First-principles data

crystal & space group & system & experiment & functional & calculated E_gap [eV] \\
\hline
HT-LiCoO2 & - & uniaxially strained by +3.6% along [1-100] & - & HSE06 & 4.06 \\
MgSe & R3m & +1.6% uniaxial strain along [1-100] & unstrained MgSe (zinc blende, F-43m): band gap = 4.05 eV (300 K) & MS-PBEl & 3.40 \\
Rb2NaAsF6 & Fm-3m, cubic & - & - & DD-r2SCANH & 8.48 \\
wurtzite ZnS & P63mc & - & band gap = 3.91 eV (2H, 2 K, gap at Gamma) & r2SCAN & 2.79 \\
ScSbSe3 & P21/m, monoclinic & - & - & HSE06 & 1.21 \\
Au2CrO2 & P-3m1 & on the lattice of Ag2CrO2 & - & HSE06 & 0.00 \\
ZrSc7Bi4 & I-42m & - & - & WC & 0.00 \\
Mn2CdSi & P4/mmm, tetragonal & - & - & HSE06 & 0.00 \\
Y3Sc3CuSi2 & P-62m & - & - & WC & 0.00 \\
orthorhombic perovskite SrZrO3 & Pnma, orthorhombic & sheared by +4.5% between the [010] and [100] axes & - & r2SCAN & 4.18 \\
As2Se3 & Pnma, orthorhombic & - & As2Se3 (amorphous): optical gap = 1.7 eV (optical absorption edge) & PBEsol+D3(BJ) & 0.45 \\
Mn2FeAl3 & P4/mmm & - & - & v2-sregTM & 0.00 \\